Computed values

Crystal  Symmetry  Case  Functional  Remark  Result
barium hexathiohypodiphosphate  P21/c  (100) facet, S-terminated, with S and Ba beneath  r2SCAN+rVV10  -  change in distance of the outermost S atoms from the slab midplane on relaxation -0.06 Å
HgCdTe2  Pmn21  Li on Cd's site, in the growth that favours it most  r2SCAN+rVV10 with HSE06 band edges  -  formation energy at the VBM for charge state +1 0.91 eV; formation energy at the VBM for charge state 0 0.60 eV; formation energy at the VBM for charge state -1 0.64 eV
alpha-aluminum trifluoride  R-3c  Be_Al  HSE  further charges may be stable  charge-state transition level (0/+) referenced to the VBM 1.19 eV; donor ionization energy (0/+) 9.33 eV; acceptor ionization energy (-/0) 1.85 eV; charge-state transition level (-/0) under the CBM 8.67 eV
Rb3Ac2BiS6  C2/m  Sn_Bi  r2SCAN+rVV10 with HSE06 band edges  -  charge-state transition level (0/+) referenced to the VBM 1.49 eV; donor ionization energy (0/+) 2.27 eV; acceptor ionization energy (-/0) 1.62 eV; charge-state transition level (-/0) under the CBM 2.14 eV
YCuS2  Pnma  (100) surface, ending in CuS over Y, from the bulk band edges  HSE  -  E_vac − E_CBM 4.10 eV
Ti5Al2C3 MAX phase  -  isolated Si solute atom  r²SCAN  it replaces Al; with a chemical potential of -0.78 eV for the replaced atom  enthalpy of solution from the pure element -1.02 eV
CaCuSb  P63/mmc  Nd on Ca's site, in the growth that favours it most  r2SCAN with HSE06 band edges  -  formation energy at the VBM for charge state +1 0.76 eV; formation energy at the VBM for charge state 0 0.88 eV
In2O3  Pbcn  Sn on In's site  r2SCAN with HSE06 band edges  -  charge-state transition level (0/+) referenced to the VBM 2.46 eV; donor ionization energy (0/+) 0.01 eV
wurtsalt ZnZrN2  P3m1  C_N, 1c site (2/3, 1/3, 0.19)  r2SCAN with HSE06 band edges  further charges may be stable  luminescence band width at room temperature for capture of an electron by the defect with charge 0 0.44 eV
alpha-NaFeO2-type KCeS2  -  (10-11) facet, terminated by a half-occupied layer of K, with S beneath  r2SCAN+rVV10  -  energy of filled surface states above the top of the valence band 0.18 eV; tensile surface stress τ averaged over in-plane directions 0.2 N/m
ZnInGeAs3  Cm  Li_Zn  HSE  -  acceptor ionization energy (-/0) 0.05 eV; charge-state transition level (-/0) under the CBM 0.26 eV
α-hafnium tungstate  -  F_O, at (0.48, 0.48, 0.48), Wyckoff 4a  r2SCAN with HSE06 band edges  further charges may be stable  emission bandwidth at room temperature for hole capture by a center of charge 0 0.68 eV